Ru2PdNi3GeSi2 (Amm2) was studied in OFR2, where its volume equals 12.3 Å³ per atom.

Within AM05+U, v_{O}^{0} (site 1 of 5) in Ni2VPO7 (#8) (cell size N_atoms = 33) is found to have a net spin moment of the cell of 12 μB and a largest spin moment on one atom of 1.814 μB.

Within PBEsol, a neutral Rh-on-Ir antisite in Ti2IrRh9 (P4/mmm) (48-atom cell, from the pure elements) is found to have a formation energy of 0.05 eV.

The (110) surface of CaY2Cu (P4/mmm) (7.4 Å film) was studied in HSEsol+SOC, where its density of states within about 0.2 eV of the Fermi level equals 0.645 states/eV per atom.